Q: What does r²SCAN-D4//ωB97X-D3(BJ) give for the gas-phase protolysis Ru(C2H5)Cp(CO)2 + CH3OH → Ru(CH3O)Cp(CO)2 + C2H6 (remark: the same calculation in ωB97M-V missed its lab check on activation energies)?
A: The activation enthalpy ΔH‡ at 298 K for the singlet pathway from isolated reactants is 175.0 kJ/mol.

Q: What does ωB97M(2)//PBE0-D3(BJ) give for the gas-phase reaction SiHCl3 + NH3 → SiHCl2(NH2) + HCl (remark: not checked against measurements; the barrier from the reactants' complex may be much higher)?
A: The single-step enthalpy barrier at 298 K from separated reactants is 56.7 kJ/mol.

Task: estimate the PBE0-D3(BJ) result for the gas-phase reaction SiF3(NEtMe) → SiHF3 + MeN=CHMe (remark: not checked against measurements).
Answer: one-step enthalpic barrier at 298 K 285.0 kJ/mol and molar entropy of activation for one step at 298 K and 1 bar -5 J/(mol K)

Q: What does ωB97M-V//PBE0-D3(BJ) give for the gas-phase reaction InEt3 + NH3 → InEt2(NH2) + C2H6 (remark: not checked against measurements; the barrier from the reactants' complex may be much higher)?
A: The single-step enthalpy barrier at 298 K from separated reactants is 62.9 kJ/mol, the one-step Gibbs activation energy at 298 K and 1 bar with respect to the free reactants is 110 kJ/mol, the one-step Gibbs activation energy at 500 K and 1 bar with respect to the free reactants is 141 kJ/mol and the one-step Gibbs activation energy at 700 K and 1 bar with respect to the free reactants is 171 kJ/mol.

Q: What does r²SCAN-D4//PBE0-D3(BJ) give for the gas-phase reaction GeMe3(tBu) → GeHMe3 + Me2C=CH2 (remark: not checked against measurements)?
A: The one-step enthalpic barrier at 298 K is 375.5 kJ/mol.

Q: What does rev-vdW-DF2//PBE0-D3(BJ) give for the gas-phase reaction AlH2(Me-amd) → AlH + HMe-amd (HMe-amd: N,N'-dimethylacetamidine, Me-amd: N,N'-dimethylacetamidinate) (remark: the same calculation in ωB97M-V missed its lab check on main-group barriers; the saddle lies below the separated products; a bond opens before this saddle, over an unknown barrier)?
A: The enthalpy barrier at 298 K for one step is 231.2 kJ/mol.

Q: What does PW6B95-D3(BJ)//ωB97X-D3(BJ) give for the gas-phase oxidative addition of H2O to Ru(dmbd)(CO)2 to give RuH(dmbd)(OH)(CO)2 (dmbd: 2,3-dimethylbutadiene) (remark: the same calculation in ωB97M-V missed its lab check on activation energies; part of the path wasn't followed, so the barrier may be higher)?
A: The activation enthalpy ΔH‡ at 298 K for the singlet pathway from isolated reactants is 101.5 kJ/mol.

Task: estimate the r²SCAN-D4//PBE0-D3(BJ) result for the gas-phase reaction SiCl3N(C(CH3)(NCH3))(CH3) → CH3NC(CH3)NCH2 + SiHCl3 (remark: the same calculation in ωB97M-V missed its lab check on main-group barriers).
Answer: enthalpy barrier at 298 K for one step 232.1 kJ/mol